First-principles data

Task: estimate the r²SCAN result for an O atom (neighbours Ga at 1.90 Å (which has 4 O), Zn at 2.14 Å (4 O), In at 2.18 Å (4 O), Zn at 2.22 Å (4 O); 2.51 Å from the defect) at an O vacancy (charge +2; the missing O was bonded to 1 Ga and 3 Zn; nearest metals Zn at 2.1 Å, Zn at 2.1 Å, Ga at 2.1 Å, Zn at 2.3 Å and Ga at 3.1 Å) in non-crystalline InGaZnO₄ (remark: such values missed their lab check; a learned potential made the glass; the sign means little, as η is near 1).
Answer: ¹⁷O quadrupolar coupling constant C_Q -2.46 MHz and electric field gradient asymmetry parameter 0.99

Task: estimate the HISS result for Pt on the Ga site (Pt_Ga) in beta-Ga₂O₃ (C2/m, No. 12) (Ga site type: 6 × O at mean 2.00 Å, spin polarization 1 μB at q = 0 and 0 μB at q = -1) (remark: the host also self-traps holes; such values missed their lab check).
Answer: 0 K emission peak width (FWHM) for capture of a VBM hole by the -1 charge state 0.59 eV